VRb3TeSe3 (011) surface (space group Pnma), slab: large | the study of adsorption in HSE06 (starting from r²SCAN+rVV10's structures) | H adsorption energy (HSE06) 0.00 eV
LiCuSnS3 (space group Cc), (010) surface, slab: large | the study of adsorption in HSE06 (starting from r²SCAN's structures) | H adsorption energy (HSE06) 0.47 eV
AlTiN2 (space group P4/mmm), (001) surface | the study of adsorption in HSE06 (starting from r²SCAN's structures) | H adsorption energy (HSE06) -0.68 eV
CdZn3O4 (space group P3m1), (11-20) surface | the study of adsorption in HSE06 (starting from r²SCAN's structures) (remark: at this coverage) | H adsorption energy (HSE06) -0.30 eV
MgB2C2 (001) surface (space group Cmce), slab: large | the study of adsorption in HSE06 (starting from r²SCAN's structures) | H adsorption energy (HSE06) -1.39 eV
Zr3In (space group I4/mmm), (001) surface | the study of adsorption in HSE06 (starting from r²SCAN's structures) | H adsorption energy (HSE06) -1.23 eV
Zr4PdCuGe4P2S2 (space group P-4m2), (001) surface | the study of adsorption in HSE06 (starting from r²SCAN's structures) | H adsorption energy (HSE06) 0.95 eV | CO adsorption energy (HSE06) -0.40 eV | atomic hydrogen adsorption energy minus CO adsorption energy with the HSE06 hybrid functional 1.35 eV
InPt (11-1) surface (space group C2/m) | the study of adsorption in HSE06 (starting from r²SCAN's structures) | H adsorption energy (HSE06) -0.40 eV | S adsorption energy (HSE06) -0.51 eV | hydrogen adsorption energy minus sulfur adsorption energy with the HSE06 hybrid functional 0.11 eV
Cu11Bi10Sb2S23 (001) surface (space group Pm) | the study of adsorption in HSE06 (starting from r²SCAN's structures) | H adsorption energy (HSE06) -0.10 eV | S adsorption energy (HSE06) -0.19 eV | hydrogen adsorption energy minus sulfur adsorption energy with the HSE06 hybrid functional 0.09 eV
AuHf30SbC15TeBr28 (space group Cm), (001) surface | the study of adsorption in HSE06 (starting from r²SCAN's structures) | H adsorption energy (HSE06) -0.57 eV | OH adsorption energy (HSE06) 0.15 eV | atomic hydrogen adsorption energy minus OH adsorption energy with the HSE06 hybrid functional -0.71 eV
W5Mg3Li2N10 (101) surface (space group Cmcm) | the study of adsorption in HSE06 (starting from r²SCAN's structures) | H adsorption energy (HSE06) -1.10 eV | Cl adsorption energy (HSE06) -2.67 eV | hydrogen adsorption energy minus chlorine adsorption energy with the HSE06 hybrid functional 1.57 eV
KPbBiTeO6 (space group P21), (100) surface, slab: large | the study of adsorption in HSE06 (starting from r²SCAN's structures) (remark: at this coverage) | H adsorption energy (HSE06) -0.26 eV